{"formula": "Mg2Hg4S5Se", "sg": "No. 156", "xc": "GGA-PBE", "hole mass (harmonic mean over directions) [m_e]": 0.195}
{"formula": "GaAl2N3", "sg": "No. 186", "case": "applied [1-100]–[0001] shear of +3.6%", "xc": "revPBE+D3(BJ)", "hole mass (harmonic mean over directions) [m_e]": 0.773}
{"formula": "PbZnSe2", "sg": "No. 156", "xc": "optB88-vdW", "hole mass (harmonic mean over directions) [m_e]": 0.458, "elastic constant C11 [GPa]": 56.81, "elastic constant C12 [GPa]": 24.18, "elastic constant C13 [GPa]": 19.88, "elastic constant C33 [GPa]": 48.50}
{"formula": "HfZr2SiO8", "sg": "No. 82", "case": "P = 20 GPa", "xc": "GGA-PBE", "hole mass (harmonic mean over directions) [m_e]": 1.944}
{"formula": "Na2SeO", "sg": "No. 157", "xc": "GGA-PBE", "hole mass (harmonic mean over directions) [m_e]": 2.190}
{"formula": "cubic NaTaO3", "sg": "No. 221", "case": "applied [110]–[001] shear of +3%", "xc": "vdW-DF-C09", "hole mass (harmonic mean over directions) [m_e]": 1.587, "energy relative to the unstrained cell [meV/atom]": 2.838, "shear stress [GPa]": 2.458}
{"formula": "BaSrHfSnO6", "sg": "No. 216", "xc": "LAK", "hole mass (harmonic mean over directions) [m_e]": 1.233}
{"formula": "WMoO6", "sg": "No. 6", "case": "(001) biaxial strain, ε = -2%", "xc": "LDA", "remark": "doubtful", "hole mass (harmonic mean over directions) [m_e]": 1.597}
{"formula": "LaAlO3", "sg": "No. 74", "xc": "PBE+D3", "hole mass (harmonic mean over directions) [m_e]": 1.580}
{"formula": "GeC", "sg": "No. 166", "case": "P = 3 GPa", "xc": "GFN1-xTB (tight binding)", "remark": "doubtful: it relaxed to a cell whose proportions differ from the given one's by over 8%", "hole mass (harmonic mean over directions) [m_e]": 0.841}
{"formula": "GeSiO4", "sg": "No. 9", "case": "(001) biaxial strain, ε = +1.6%", "xc": "GGA-PBEsol", "remark": "doubtful", "hole mass (harmonic mean over directions) [m_e]": 3.491}
{"formula": "BaSrZrSnO6", "sg": "No. 129", "xc": "GGA-PBEsol", "remark": "doubtful", "hole mass (harmonic mean over directions) [m_e]": 1.334}
{"formula": "SnGeSi10", "sg": "No. 8", "case": "(100) biaxial strain, ε = -1%", "xc": "GLLB-SC", "hole mass (harmonic mean over directions) [m_e]": 0.224}
{"formula": "Cu2ZnHfS4", "sg": "No. 82", "case": "uniaxial strain ∥ [110]: +2%, transverse dimensions constant", "xc": "GGA-PBE", "remark": "doubtful", "hole mass (harmonic mean over directions) [m_e]": 0.810}
{"formula": "MgSnS2", "sg": "P4mm", "xc": "rev-vdW-DF2", "hole mass (harmonic mean over directions) [m_e]": 0.727}
{"formula": "HgZnSe2", "sg": "P-3m1", "xc": "r2SCAN+D3(BJ)", "hole mass (harmonic mean over directions) [m_e]": 0.269}